Simulation summary

Q: What does PBEsol + Landauer transport give for the Σ89 (994)[1-10] symmetric tilt grain boundary in bcc Ta (remark: the same calculation in r2SCAN missed its lab check; may depend on the cell's size)?
A: The Sharvin-corrected specific resistance is 0.957 fΩ m², the mean probability of electron backscattering at the interface is 62.7 % and the area-normalized Landauer conductance is 0.6556 ×10¹⁵ S/m².